When the Sn_Hf-W_Hf associate in monoclinic HfO2 in P21/c (charge +1, spin 1/2, about C1 symmetry, nucleus: Sn with 6 O at 2.02 to 2.17 Å, part of the defect, 3.65 Å from the atom with the most spin) is calculated with HSE06 hybrid DFT, the net spin on the atom (in its Voronoi cell) is 0.002 electrons, the net s spin on the atom (in its PAW sphere) is 0.002 electrons and the net p spin on the atom (in its PAW sphere) is 0.001 electrons.
When B on Si's site next to Ge on Si's site in 4H-SiC in P63mc (4H polytype, charge 0, spin 1/2, on the hexagonal site of Si and the hexagonal site of Si, about C1 symmetry, nucleus: Si with 4 C at 1.86 to 1.89 Å, 1.86 Å from the atom with the most spin, the higher in isotropic coupling's size of 2 such) is calculated with r²SCAN on HSE06 geometries, the net spin on the atom (in its Voronoi cell) is 0.004 electrons.